G0W0+BSE gives titanium orthosilicate (P6_3mc) a binding energy of the lowest direct exciton of 2.111 eV, an energy of the lowest bright exciton of 5.859 eV and a refractive index at 589 nm with excitons of 1.603.
HSE06+BSE predicts that scandium disilicate (P2_1/c) has a binding energy of the lowest direct exciton of 1.224 eV, an energy of the lowest bright exciton of 5.616 eV and a refractive index at 589 nm with excitons of 1.879. Experiment gives Sc2Si2O7 (thortveitite, C2/m) a refractive index of 1.756 (single crystal, at 589 nm, least principal value).